According to TASK, an oxygen vacancy (V_O) in the vicinity of the β-Ga₂O₃(2̄01)/amorphous SiO₂ interface (6.1 Å into the β-Ga2O3 from interface 1, at a site bonded to 4 Ga) (remark: one site in one model; not converged with the cell's size; the same calculation in HSE06 missed its lab check) has a (+2/0) CTL referenced to the VBM of β-Ga₂O₃ of 2.69 eV.
At the TASK level, an O vacancy near the interface of amorphous Al2O3 on β-Ga2O3(-201) (5.0 Å into the amorphous Al2O3 from interface 1, at a site bonded to 3 Al) (remark: one site in one model; a metastable level in HSE06; the same calculation in HSE06 missed its lab check) shows a (+1/0) CTL referenced to the VBM of β-Ga₂O₃ of 3.71 eV.